Simulation summary

According to PBEsol, Nb2C in P-3m1 has a unit cell dimension a of 3.108 Å, a unit-cell edge length c of 4.944 Å, a crystallographic density D_x of 7.941 g/cm^3, a nearest-neighbor distance averaged over all atoms of 2.179 Å and a min. internuclear distance of 2.179 Å. In experiments on it, a = 3.128, c = 4.974 Å (Mo2C type, pseudohexagonal) and the density is 7.85 g/cm³ (Mo2C type, x-ray).
According to PBE, an As substitutional on Si (site 4 of 5) in tetragonal CGeSi₁₄ in P4̄2m, tetragonal (on 1 of 28 sublattice sites) has a unit cell dimension a of 5.387 Å, a unit-cell edge length c of 10.59 Å, an average distance from the dopant site to its nearest neighbor of 2.227 Å and an atomic volume change ΔΩ/Ω_0 of 0.604 %.